{"compound": "Ba2BN2F", "space_group": "Pnma", "system": "Be on B's site", "method": "hybrid DFT (HSE06)", "trap level Et − Ev (0/1-) [eV]": 0.95, "trap depth Ec − Et (0/1-) [eV]": 2.75}
{"compound": "Ag2GaAlS4", "space_group": "I-4", "method": "DFT (r2SCAN)", "distance to the convex hull [meV atom⁻¹]": 1, "cohesive energy of the solid [eV atom⁻¹]": 3.77, "ρ [g cm⁻³]": 4.28}
{"compound": "Zr10Ga6N", "space_group": "P-31m", "system": "(10-11) surface, ending in Zr over ZrGa", "method": "DFT (r2SCAN)", "surface energy [J/m²]": 1.9}
{"compound": "zirconia", "space_group": "Pca2_1", "system": "gold replacing zirconium", "method": "r²SCAN with HSE06 band edges", "trap level Et − Ev (2-/3-) [eV]": 3.36, "trap depth Ec − Et (2-/3-) [eV]": 2.14}